Calculated properties

With r2SCAN, we obtain for a dilute Si impurity in Zr5Sb3S in P6_3/mcm (remark: it replaces Sb; with a chemical potential of -0.97 eV for the replaced atom) a heat of solution with respect to the pure elemental solute of -0.99 eV.
Calculations on F on S's site in Cu2ZnSiS4 in Pmn21 (site 2a at 0 0.36 0.87) with HSE06 yield a transition level (+/-) above Ev of 1.84 eV and a transition level (+/-) below Ec of 0.83 eV.
With HSE06, we obtain for the (110) surface of Mg4MnTe4Se in I-4 (ending in half a plane of Te over Mn, from the bulk band edges) a conduction band minimum below the vacuum level of 3.11 eV.
Calculations on O vacancy in Ruddlesden-Popper Sr2HfO4 in I4/mmm (site 4e at 0 0 0.16, in the growth that favours it most) with r2SCAN with HSE06 band edges (remark: further charges may be stable; The perfect crystal gains by a distortion that a defect or a carrier set off in another calculation, so it is probably unstable at 0 K, and these numbers are for the undistorted form) yield a defect formation energy of the +2 charge state for EF at the valence band edge of -6.93 eV, a defect formation energy of the +1 charge state for EF at the valence band edge of -3.67 eV and a defect formation energy of the 0 charge state for EF at the valence band edge of 0.40 eV.
Calculations on the (010) surface plane of DyMnB4 in Pbam (top layer 2 B, then Dy) with r2SCAN (remark: 4f moments left out) yield a local magnetic moment of the topmost Mn atoms of 2.18 Bohr magnetons.
With r2SCAN, we obtain for a random alloy of Cu2ZnGe0.625Sn0.375S4 in I-42m a mixing energy of 2.8 meV per atom, a solid-solution interaction parameter W of 0.097 eV per shared site, a ρ of 4.49 g/cm3 and an excess volume relative to Vegard's law of 0.0 %.
With r2SCAN+rVV10 with HSE06 band edges, we obtain for Ag vacancy in AgAlSiSe4 in I-4 (remark: further charges may be stable) an acceptor ionization energy (0/-) of 0.14 eV and an acceptor level (0/-) below Ec of 2.80 eV.
Calculations on antisite Se on the Ga sublattice in chalcopyrite AgGaSe2 (in the growth that favours it most) with r2SCAN+rVV10 with HSE06 band edges yield a defect formation energy of the +1 charge state for EF at the valence band edge of 1.23 eV, a defect formation energy of the 0 charge state for EF at the valence band edge of 1.71 eV, a defect formation energy of the -1 charge state for EF at the valence band edge of 2.44 eV, a defect formation energy of the -2 charge state for EF at the valence band edge of 3.85 eV and a defect formation energy of the -3 charge state for EF at the valence band edge of 5.54 eV.
With r2SCAN with HSE06 band edges, we obtain for a Ca vacancy defect in clinopyroxene CaZnGe2O6 (remark: further charges may be stable) a double acceptor level (-/2-) above Ev of 1.52 eV and a double acceptor level (-/2-) below Ec of 2.98 eV.
Calculations on Ca incorporated on the Y sublattice in Y6SeO12 in R-3 with r2SCAN with HSE06 band edges yield a FWHM at 300 K of the luminescence from electron capture by a centre of charge 0 of 0.66 eV.
Calculations on a H interstitial in ordered CdTe0.75Se0.25 in Pmm2 (in the growth that favours it most) with r2SCAN+rVV10 with HSE06 band edges yield a defect formation enthalpy with the Fermi energy at midgap of 1.61 eV.
Calculations on Cu migration by the interstitial mechanism in LiTaO3 (rhombohedral, charge +2, unpaired electrons: 1) with r2SCAN (remark: this method missed its lab check) yield a migration barrier in the (0 0 1) plane of 1.03 eV.
Calculations on a C–F defect pair (C_Si–F_i) in alpha-quartz SiO2 in P3_221 with PBE0 (remark: C_Si–F_i(+1) can rearrange into a lower defect; C_Si–F_i(0) can rearrange into a lower defect; C_Si–F_i can rearrange into a lower defect) yield a donor level (+/0) above Ev of 2.10 eV.
With r2SCAN, we obtain for a dilute Ru impurity in Laves phase Mg2Cu3Si (remark: it replaces Cu) a ΔH_sol at saturation of 0.54 eV and a solute relaxation volume of 3.4 Å³ per solute atom.
Calculations on La2N2Te in C2/c with r2SCAN yield an enthalpy of formation of -1.53 eV atom⁻¹.
Calculations on an Al–Ge defect pair (Al_Si–Ge_Si) in β-Si3N4 with r2SCAN yield a binding energy Eb for (Al_Si–Ge_Si)^× from Al_Si^× + Ge_Si^× (positive means attraction) of -0.06 eV and a binding energy Eb for (Al_Si–Ge_Si)′ from Al_Si′ + Ge_Si^× (positive means attraction) of -0.05 eV.